We ran r²SCAN ΔSCF on Au on Si's site next to Ga on Si's site in diamond cubic Si [Fd-3m] (charge -2, atom: Ga with 3 Si at 2.38 to 2.39 Å and 1 Au at 2.61 Å, part of the defect) (remark: such values missed their lab check, which had only other elements; one k-point can split like atoms by about 0.3 eV) and found that its initial-state component of the Ga 2p XPS chemical shift, referenced to gallium substituting for silicon in the -1 charge state is 0.21 eV.
We ran r²SCAN ΔSCF on a vacancy of Ga next to a vacancy of P in zinc-blende GaP [F-43m] (charge 0, atom: Ga with 3 P at 2.29 to 2.31 Å, 2.9 Å from the defect) (remark: such values missed their lab check, which had only other elements; one k-point can split like atoms by about 0.3 eV) and found that its initial-state contribution to the Ga 2p core-level shift relative to the perfect crystal is 0.78 eV.